* rock-salt SrO: RPA@r2SCAN E_f -3.03 eV atom⁻¹; vs experiment: formation enthalpy -592 kJ/mol (NaCl type, 298 K)